At the DFT (LDA) level, orthorhombic Ru7Ni2 [Immm, No. 71] shows a N(E) within ~0.2 eV of EF of 1.179 states/eV per atom.